DFT results

With PBEsol, we obtain for orthorhombic Hf2NbO8W [Cmmm] (remark: doubtful: it includes the strain energy of another functional's geometry) a formation energy from the elements of -2.87 eV per atom.
Calculations on orthorhombic CoO4RbSi [Pnma] with PBE+U yield a formation energy from the elements of -2.32 eV per atom.
Calculations on 2H-CuInO2 [P6_3/mmc] with LDA (remark: doubtful: it includes the strain energy of another functional's geometry) yield a formation energy from the elements of -1.29 eV per atom.
Calculations on rhombohedral CGe [R-3m] with revPBE (remark: doubtful: it includes the strain energy of another functional's geometry) yield a formation energy from the elements of 0.58 eV per atom.
With PBE, we obtain for orthorhombic ordered Ga0.5Al0.5N [Pmmn] (remark: doubtful: it includes the strain energy of another functional's geometry) a formation energy from the elements of -0.61 eV per atom.
With PBE, we obtain for NbWRh3Co3 [P-4m2] a formation energy from the elements of -0.24 eV per atom.
With r2SCAN, we obtain for Zr4AlN3 [P63/mmc] a formation energy from the elements of -1.59 eV per atom.
Calculations on Ge2HfZrO6 [P4/mmm] with SevenNet-l3i5 (machine-learned potential) yield a formation energy from the elements of -2.03 eV per atom.